Simulation summary

Q: What does GFN1-xTB (tight binding) give for B incorporated on the C sublattice in GeSi₄C [Cm, No. 8] (1 out of 6)?
A: The density of states within about 0.4 eV of the Fermi level is 0.118 states/eV per atom.

Q: What does WC give for C incorporated on the P sublattice in InB₂P₂As [I-4m2, No. 119] (1 out of 10)?
A: The density of states within about 0.4 eV of the Fermi level is 0.127 states/eV per atom.